{"compound": "monoclinic Ba2SrIn2P4", "space_group": "No. 12", "method": "HSE06", "average P nearest-neighbor distance [Å]": 2.562}